| Compound | Space group | Theory | Result |
|---|---|---|---|
| tetragonal Mg2MnReN4 | I-42m | r²SCAN | nearest neighbours (Re–N) 1.86 Å; nearest neighbours (Mg–N) 2.08 Å; nearest neighbours (Mn–N) 2.09 Å |
| C12H18Br6 | P-1 | r2SCAN+rVV10 | energy above hull 74 meV/atom; cohesive energy 4.11 eV/atom; density 2.51 g/cm³ |
| tetragonal SrCu2BS4 | I-42m | r²SCAN | electrons per atom (filled shells, Cu 3d) 9.7; band centre from the Fermi level (filled shells, Cu 3d) -2.28 eV; electrons per atom (filled shells, B 2p) 2.3; electrons per atom (filled shells, S 3p) 4.8; band centre from the Fermi level (filled shells, S 3p) -3.49 eV |
| tetragonal K2MgV2O7 | P42/mnm | r2SCAN + SOC | valence spin splitting 0.00 meV; valence spin splitting coefficient α 0.00 eV Å; conduction spin splitting 0.00 meV; conduction spin splitting coefficient α 0.00 eV Å |
| tetragonal LiTa2Ru3 | P4/mmm | r²SCAN | mean Bader charge (Li) 0.83 e; mean Bader charge (Ta) 1.31 e; mean Bader charge (Ru) -1.15 e |
| YZr2N3 | P-3m1 | r²SCAN | absorption of a small sphere in water (400 to 700 nm) 52 μm²/μm³; absorption of a small sphere in water (700 to 1350 nm) 2.2 μm²/μm³ |
| huntite-type dysprosium aluminium borate | - | r²SCAN | hole mass (in the ab plane) 30 m_e |
| monoclinic YAg2SnCl8 | P2/m | r2SCAN+rVV10 | electrons per atom (filled shells, Cl 3p) 5.5; band centre from the Fermi level (filled shells, Cl 3p) -3.61 eV |